Calculated properties

crystal  space group  method  E_f [eV/atom]
trigonal Sc2Ge4InGaTe10  P3m1  r2SCAN+rVV10  -0.47